DFT results

Within r²SCAN, cleavage through a sheet of Ge on Si sites in the (111) plane of CoSi2 [Fm-3m] (fluorite-type structure, 2.05 Ge per nm² or 1 per 4 primitive cells of the plane, neutral cell, cut between atomic planes 1.53 Å apart, with Si outermost on both sides, with Ge on the relaxed surface after cleaving) is found to have a Bader charge of Ge of 0.18 e, a shortest Ge-Co distance of 2.352 Å and a height of Ge above the outermost host atom of 0.24 Å.
Within r²SCAN, Ge on W's site in amorphous W50Si20N30 (mean over sites) (remark: a learned potential made the glass) is found to have a Bader charge of Ge of 0.35 e, a Bader volume of Ge of 14.4 Å³, a magnetic moment of Ge of 0 μB and a distance from Ge to its nearest atom of 2.07 Å.